DFT results

amorphous InGaZnO4 (cooled at 270 K/ps), Ga atom (bonded to 5 O; 3.12 Å from the defect) at interstitial H (charge -1; as a hydroxyl; nearest metals In at 2.6 Å, In at 2.7 Å, Ga at 2.8 Å, In at 2.8 Å and In at 3.0 Å)
functional: LAK on r²SCAN geometries
remark: such values missed their lab check; a learned potential made the glass; metals trap two of the electrons, and in HSE06 such forms are almost never as stable as charge +1; includes a lasting rearrangement of the glass
quadrupole coupling C_Q of ⁷¹Ga: -17.2 MHz

amorphous indium-gallium oxide (2:1 In:Ga), Ga atom (bonded to 5 O at 1.82 to 2.19 Å), quenched sample no. 1, free of defects
functional: DFT-r2SCAN
remark: such values missed their lab check; a learned potential made the glass
quadrupole coupling C_Q of ⁷¹Ga: 24.3 MHz
field-gradient asymmetry η: 0.17

glassy Ga2O3, Ga atom (bonded to 4 O; to 5 O without the defect; 3.52 Å from the defect) at an O vacancy (charge 0; the missing O was bonded to 2 Ga; nearest metals Ga at 1.3 Å, Ga at 1.6 Å, Ga at 3.0 Å, Ga at 3.5 Å and Ga at 3.7 Å)
functional: LAK on r²SCAN geometries
remark: such values missed their lab check; a learned potential made the glass; includes a lasting rearrangement of the glass
quadrupole coupling C_Q of ⁷¹Ga: 16.4 MHz

amorphous indium-gallium oxide (1:1 In:Ga), Ga atom (with a share of the trapped electrons; neighbours O at 1.89, 1.93 and 1.96 Å; nearest metal In at 2.77 Å; 1.69 Å from the defect) at an O vacancy holding one H (charge -1; as H on metal; the missing O was bonded to 3 In and 1 Ga; nearest metals Ga at 1.7 Å, In at 1.8 Å, In at 2.5 Å, Ga at 3.6 Å and Ga at 3.7 Å)
functional: LAK on r²SCAN geometries
remark: such values missed their lab check; a learned potential made the glass; metals trap two of the electrons, and in HSE06 such forms are almost never as stable as charge +1
quadrupole coupling C_Q of ⁷¹Ga: -28.1 MHz
field-gradient asymmetry η: 0.11

a-In–Ga–Zn–O with cation ratio In:Ga:Zn = 1:3:6, Ga atom (bonded to 4 O; 3.80 Å from the defect) at an O vacancy (charge +2; the missing O was bonded to 1 Ga and 3 Zn; nearest metals Zn at 2.0 Å, Zn at 2.5 Å, Zn at 2.7 Å, Ga at 2.8 Å and Ga at 3.1 Å)
functional: DFT-r2SCAN
remark: such values missed their lab check; a learned potential made the glass; includes a lasting rearrangement of the glass
quadrupole coupling C_Q of ⁷¹Ga: -15.1 MHz
field-gradient asymmetry η: 0.33

amorphous gallium-zinc oxide (1:2 Ga:Zn), Ga atom (bonded to 5 O; 3.85 Å from the defect) at an O vacancy holding two H (charge +2; as one H on metal and a hydroxyl; the missing O was bonded to 1 Ga and 3 Zn; nearest metals Ga at 1.9 Å, Zn at 1.9 Å, Zn at 2.1 Å, Zn at 2.8 Å and Zn at 3.3 Å)
functional: LAK on r²SCAN geometries
remark: such values missed their lab check; a learned potential made the glass
quadrupole coupling C_Q of ⁷¹Ga: -11.4 MHz

amorphous indium-gallium oxide (1:2 In:Ga), Ga atom (bonded to 5 O at 1.85 to 2.16 Å), quenched sample no. 1, free of defects
functional: r²SCAN with semicore states
remark: such values missed their lab check; a learned potential made the glass; the sign means little, as η is near 1
quadrupole coupling C_Q of ⁷¹Ga: -15.7 MHz

amorphous gallium-zinc oxide (1:5 Ga:Zn), Ga atom (bonded to 4 O; 3.81 Å from the defect) at interstitial H (charge -1; as a hydroxyl; nearest metals Zn at 2.5 Å, Zn at 2.5 Å, Zn at 2.6 Å, Zn at 2.6 Å and Zn at 3.1 Å)
functional: HSE06 on r²SCAN geometries
remark: such values missed their lab check; a learned potential made the glass; metals trap two of the electrons, and in HSE06 such forms are almost never as stable as charge +1; includes a lasting rearrangement of the glass
quadrupole coupling C_Q of ⁷¹Ga: 13.4 MHz